Calculated properties

r2SCAN+rVV10 predicts that InMe3 adsorbed on fluorinated anatase TiO2(101), with 5.2 terminal F and 5.2 bridging F per nm² (coverage 0.86 per nm², intact) (remark: the gap nearly closes, so it's sensitive to the cell and method; at best metastable, as a reacted form is lower in r2SCAN+rVV10) has a shortest interfacial In-F bond, adsorbate In to substrate F of 2.19 angstrom, a largest change in In-C bond length on adsorption of 0.368 angstrom and a largest change in C-H bond length on adsorption of -0.010 angstrom.